Computed values

[PET-MAD-S 1.6+D3(BJ) (machine-learned potential)] PoBiBr (space group P3m1), 2D form, 1-layer slab: formation energy = -0.46 eV per atom
[HSE] TaMoN (space group P4/nmm), In(Mo), sublattice concentration 1/8: density of states within about 0.4 eV of the Fermi level = 0.240 states/eV per atom
[HSEsol] CuHfP₂ (space group P4/nmm), (1 0 0) surface, 10.6 Å thin film: work function = 4.80 eV
[r²SCAN] ZrB₁₂ (space group Fm3̄m): density of states within about 0.4 eV of the Fermi level = 0.096 states/eV per atom
[HSE] LaCuO₃ (space group Ama2), Ca(La), sublattice concentration 1/8: calculated gap between filled and empty levels = 1.863 eV, net spin moment of the cell = 1 μB, largest spin moment on one atom = 0.452 μB
[HSE] LiTiP2O7 (space group P21) (remark: doubtful): calculated widest gap near the Fermi level = 3.174 eV
[DFT-LDA] CsAlTe₂ (space group C2/c), (1 0 0) surface, 11.1 Å thin film: electron affinity = 3.03 eV
[DFT-LDA] Sc₂MnFeCGe₂ (space group Cm), (0 1 0) surface, 3.7 Å thin film: density of states within about 0.2 eV of the Fermi level = 0.814 states/eV per atom, spin polarisation near the Fermi level = -10.55 %, largest spin moment on one atom = 1.663 μB
[DFT-LDA] Li2Ba2PSb (space group P-6m2), (11-20) surface, 9.4 Å film: ionization potential = 3.12 eV
[PET-OMat-S (machine-learned potential)] MgPt3 (space group Pm-3m), neutral Mg vacancy, 32-atom cell, Pt-rich: formation energy = 0.70 eV
[mTASK] Mg₂Ge₂SbAs₂P (space group C2): hole mass (harmonic mean over directions) = 0.267 m_e
[MVS] TiPt₂Al₄ (space group R3̄m), (0001) surface, 13.8 Å thin film: density of states within about 0.2 eV of the Fermi level = 0.349 states/eV per atom, spin polarisation near the Fermi level = 43.85 %, largest spin moment on one atom = 0.600 μB
[HISS] Rh₂Ga₅ (space group C2/c), (0 0 1) surface, 10.7 Å thin film (remark: doubtful: it includes the strain energy of another functional's geometry): surface energy = 1.42 J/m²
[HSE] SrNi₄P₂, thin (001)-oriented layer, ca. 9 Å thick, in the ordered crystal's own setting: calculated band gap = 0.00 eV
[B3PW91] CdMg2S3 (space group Cm): calculated band gap = 3.65 eV
[GGA-PBEsol] SrTaNO₂ (space group P4mm), V(Ta)⁰, simulation box of 30 atoms: mean outward shift of the defect site's first shell of neighbours = 0.028 Å, largest shift of a host atom = 0.405 Å